DFT results

SevenNet-0 (machine-learned potential) predicts that 1T-titanium diselenide in P$\bar{3}$m1 (2 GPa) has an enthalpy relative to the P42/nmc structure of -216.7 meV/atom.